crystal; space group; case; theory; result
Cu2HgSnTe4; I-42m; Cu-site Pb, Pb doping level: 10%; BEEF-vdW; calculated HOMO-LUMO gap 0.000 eV
ZrTiN; C2/m; neutral N vacancy, 36-atom cell; DFT-PBEsol; DOS within ~0.4 eV of E_F 0.775 states/eV per atom
ordered inverse spinel magnesium orthotitanate; -; Mg-site Sb (4-fold site), on 1 of 8 sublattice sites; vdW-DF-cx; "total spin moment m_s of the cell 1 Bohr magnetons; largest local spin magnetic moment μ_spin 0.398 Bohr magnetons"
Hf2GeSiO8; Cmm2; Nb substituting for Hf (site 1 of 2), 1 in 8; hybrid DFT (HSE06); "calculated HOMO-LUMO gap 2.434 eV; total spin moment m_s of the cell 1 Bohr magnetons; largest local spin magnetic moment μ_spin 0.443 Bohr magnetons"